First-principles data

formula  space group  case  functional  remark  result
Ta$_3$Nb$_5$As$_3$P$_5$  Cm  neutral P-on-As antisite (site 2 of 3), relative to the pure elements, supercell of 32 atoms  PBEsol  -  formation enthalpy -0.68 eV
Pt$_2$AgGa$_2$(100)  P4/mbm  11.1 Å thick  PBEsol  -  mean density of states in a window of roughly ±0.2 eV centred on E$_F$ 0.294 states/eV per atom
2H-NbS$_2$  -  -  AM05+U+SOC  -  mean density of states in a window of roughly ±0.4 eV centred on E$_F$ 0.725 states/eV per atom
Th2S2SeH2  R-3m  -  TASK  doubtful  directional harmonic mean hole mass ⟨1/m$_h$*⟩⁻¹ 1.732 m0
Ni$_3$Sn$_4$  R$\bar{3}$m  -  HSE06  -  mean density of states in a window of roughly ±0.2 eV centred on E$_F$ 0.288 states/eV per atom
Al$_8$P$_6$AsSb  Amm2  -  HSE06  -  computed width of the largest electronic gap close to E$_F$ 1.552 eV; computed energy gap between occupied and unoccupied states 1.552 eV
ZrPd$_{14}$Sn  P4/mmm  neutral vacancy on the Pd sublattice (site 1 of 5), 32-atom supercell  r²SCAN  -  mean density of states in a window of roughly ±0.4 eV centred on E$_F$ 0.937 states/eV per atom
Hf$_3$ZrTiSe$_9$Cl  -  2D sheet, mid pair  TM  doubtful: it includes the strain energy of another functional's geometry  pair binding energy (negative = bound) 0.287 eV
UO$_2$Br  Cmcm  2D sheet, layer number N = 1  rVV10  -  cleaving energy 0.28 J m-2
V3C2  Cmcm  Fe substituting for V (4-fold site), 1 in 18  r²SCAN  -  ΔE$_{sub}$ 2.03 eV
In$_2$Ga$_5$PAs$_6$  R3m  neutral vacancy on the In sublattice (site 2 of 2), 42-atom supercell  HSE06  doubtful: the moment doesn't fit the electron count, so bands are partly filled on this k-mesh  computed energy gap between occupied and unoccupied states 0.000 eV; total spin moment m$_s$ of the cell 1.499 Bohr magnetons; highest spin magnetic moment among all atomic sites 0.296 Bohr magnetons
Ba2Au3Sn4As  P-4m2  neutral Sn vacancy (site 2 of 3), 30-atom cell  HSE06  -  mean density of states in a window of roughly ±0.4 eV centred on E$_F$ 0.354 states/eV per atom